Task: estimate the GGA-PBEsol result for TiNb<sub>3</sub>CN<sub>3</sub> [P4/mmm] (-1% (001) biaxial strain) (remark: doubtful).
Answer: energy relative to the unstrained cell 4.576 meV/atom

Q: What does PET-MAD-S 1.6 (machine-learned potential) give for Na<sub>2</sub>SO<sub>4</sub>-V (under uniaxial strain of +3% in the [100] direction)?
A: The energy relative to the unstrained cell is 2.391 meV/atom and the uniaxial stress, positive in tension is 2.002 GPa.

Q: What does MACE-MPA-0 (machine-learned potential) give for BaSrRu<sub>2</sub>O<sub>6</sub> [Amm2] (biaxially strained by +1.5% in the (100) plane, cell otherwise fixed)?
A: The energy relative to the unstrained cell is 5.692 meV/atom and the mean in-plane stress, positive in tension is 4.493 GPa.

Q: What does r2SCAN+D3(BJ)-ATM give for rock-salt KF (under uniaxial strain of -1% in the [001] direction)?
A: The energy relative to the unstrained cell is 0.476 meV/atom and the uniaxial stress, positive in tension is -0.836 GPa.

Task: estimate the PET-OMat-S (machine-learned potential) result for a 2D sheet of Ge<sub>4</sub>Te<sub>3</sub>S (isotropic in-plane strain of +1.6%).
Answer: energy relative to the unstrained cell 3.062 meV/atom and mean in-plane stress, positive in tension 0.632 N/m

Task: estimate the SevenNet-0 (machine-learned potential) result for Cd<sub>2</sub>SeTe [R3m] (-1.2% (0001) biaxial strain).
Answer: energy relative to the unstrained cell 1.403 meV/atom and mean in-plane stress, positive in tension -0.580 GPa

Q: What does AM05 give for BaSrBi [Imm2] (biaxially strained by -3.6% in the (100) plane, cell otherwise fixed)?
A: The energy relative to the unstrained cell is 27.11 meV/atom and the mean in-plane stress, positive in tension is -3.155 GPa.

Task: estimate the GGA-PBEsol result for Ga5As4Sb [R3m] (-2.4% uniaxial strain along [0001]).
Answer: energy relative to the unstrained cell 5.447 meV/atom and uniaxial stress, positive in tension -2.908 GPa

Q: What does PW91 give for a 2D sheet of GeSSe (uniaxial ΔL/L<sub>0</sub> = +1.2% along the in-plane direction orthogonal to a shortest lattice vector)?
A: The energy relative to the unstrained cell is 1.001 meV/atom and the uniaxial stress, positive in tension is 0.841 N/m.

Q: What does PET-OMat-S (machine-learned potential) give for high quartz (SiO<sub>2</sub>) (+2.4% (10-10) biaxial strain)?
A: The energy relative to the unstrained cell is 10.44 meV/atom and the mean in-plane stress, positive in tension is 4.963 GPa.

Q: What does CHGNet 0.3.0 (machine-learned potential) give for Hf<sub>2</sub>CN [R-3m] (under uniaxial strain of +1% in the [100] direction)?
A: The energy relative to the unstrained cell is 0.934 meV/atom and the uniaxial stress, positive in tension is 2.479 GPa.

Task: estimate the Stillinger-Weber (force field) result for 8H-ZnS (under uniaxial strain of -0.75% in the [0001] direction).
Answer: energy relative to the unstrained cell 0.208 meV/atom and uniaxial stress, positive in tension -0.526 GPa

Task: estimate the MACE-MPA-0 (machine-learned potential) result for Cr<sub>2</sub>PAs [Pmn2<sub>1</sub>] (under uniaxial strain of +3% in the [010] direction).
Answer: energy relative to the unstrained cell 6.810 meV/atom and uniaxial stress, positive in tension 5.257 GPa

Q: What does SevenNet-0 (machine-learned potential) give for A-Gd<sub>2</sub>O<sub>3</sub> (under uniaxial strain of -4.5% in the [1-100] direction)?
A: The energy relative to the unstrained cell is 9.510 meV/atom and the uniaxial stress, positive in tension is -4.862 GPa.

Task: estimate the PET-OMat-S (machine-learned potential) result for Al3P2As [C222] (+2.4% biaxial strain in the (001) plane, other dimensions held).
Answer: energy relative to the unstrained cell 12.96 meV/atom and mean in-plane stress, positive in tension 3.793 GPa

Q: What does GGA-PBEsol give for Pb<sub>2</sub>AsTaO<sub>6</sub> [Amm2] (under uniaxial strain of +2% in the [001] direction)?
A: The energy relative to the unstrained cell is 0.773 meV/atom and the uniaxial stress, positive in tension is 1.130 GPa.

Q: What does PET-MAD-S 1.6 (machine-learned potential) give for Al<sub>4</sub>GaN<sub>5</sub> [R3m] (-0.8% (0001) biaxial strain)?
A: The energy relative to the unstrained cell is 2.253 meV/atom and the mean in-plane stress, positive in tension is -4.177 GPa.

Q: What does GGA-PBE give for antifluorite Na<sub>2</sub>Te (under uniaxial strain of +2.4% in the [111] direction)?
A: The energy relative to the unstrained cell is 1.676 meV/atom and the uniaxial stress, positive in tension is 0.677 GPa.

Q: What does PET-OMAD-S (machine-learned potential) give for In2Si2O7 [C2/m] (+2.25% biaxial strain in the (100) plane)?
A: The energy relative to the unstrained cell is 8.234 meV/atom and the mean in-plane stress, positive in tension is 4.802 GPa.

Task: estimate the DFT-LDA result for GeBi<sub>2</sub>Sb<sub>2</sub>Te<sub>7</sub> [P3m1] (+1.5% (0001) biaxial strain).
Answer: energy relative to the unstrained cell 3.040 meV/atom and mean in-plane stress, positive in tension 1.110 GPa

Q: What does GFN1-xTB (tight binding) give for BAl<sub>3</sub>As<sub>4</sub> [Amm2] (-1.5% (100) biaxial strain)?
A: The energy relative to the unstrained cell is 4.146 meV/atom and the mean in-plane stress, positive in tension is -2.261 GPa.

Q: What does SevenNet-0 (machine-learned potential) give for Pt<sub>8</sub>GeSi<sub>7</sub> [Pm] (biaxially strained by +2.4% in the (001) plane, cell otherwise fixed)?
A: The energy relative to the unstrained cell is 17.20 meV/atom and the mean in-plane stress, positive in tension is 6.876 GPa.

Task: estimate the PET-OMat-S (machine-learned potential) result for CrNb<sub>2</sub>CN<sub>2</sub> [Immm] (+2.4% (001) biaxial strain).
Answer: energy relative to the unstrained cell 16.79 meV/atom and mean in-plane stress, positive in tension 10.33 GPa

Q: What does PET-OMAD-S (machine-learned potential) give for Pt<sub>5</sub>Pd<sub>3</sub>Si<sub>8</sub> [Pm] (under uniaxial strain of +2% in the [001] direction)?
A: The energy relative to the unstrained cell is 2.702 meV/atom and the uniaxial stress, positive in tension is 2.978 GPa.